DFT results

Pb$_{2}$GeS$_{3}$ (space group P3m1) / MACE-MPA-0 (machine-learned potential) / volume: 24.8 Å³/atom